Computed values

LAK on r²SCAN geometries gives an O atom (bonded to 1 In, 1 Ga and 1 Zn at 1.81 to 2.14 Å) in low-density amorphous InGaZnO₄ (5.24 g/cm³) (pristine structure from quench run 7) (remark: such values missed their lab check; a learned potential made the glass) a ¹⁷O quadrupolar coupling constant C_Q of 3.28 MHz.